First-principles data

RuPt2Au (No. 166), (11-20) surface plane, 5.5 Å slab by PBEsol => WF 5.2 eV
hashemite (BaCrO4), (100) surface plane, 4.5 Å slab by rMS-RPBEl => ionization potential (IP) 6.6 eV
V5W2Cr (I4/mmm), (100) surface, 8.5 Å film by r2SCAN => WF 4.8 eV
Rb2KCoH6 (Fm-3m) by PBEsol (remark: without LO-TO splitting) => highest phonon wavenumber at q = 0 (without LO–TO splitting) 1808 cm^-1
BaLaAu4 (No. 191) by r²SCAN+SOC (remark: doubtful: it includes the strain energy of another functional's geometry) => formation enthalpy -0.9 eV atom⁻¹
MgLuAlO4 (No. 160), neutral v_{O} center (next to 1 Al and 3 Mg), calculated in a cell of 28 atoms by r2SCAN => average displacement of first-nearest-neighbor atoms away from the defect site -0.018 angstrom, largest host-atom relaxation distance 0.028 angstrom
Zr6IrTe2 (No. 189) by PET-OMat-S (machine-learned potential) => mean atomic volume 22 Å³ per atom
Pt2AuAg8 (C2/m), (001) surface, 12.2 Å film by HSE06 (remark: doubtful: it includes the strain energy of another functional's geometry) => E_surf 1.3 J/m²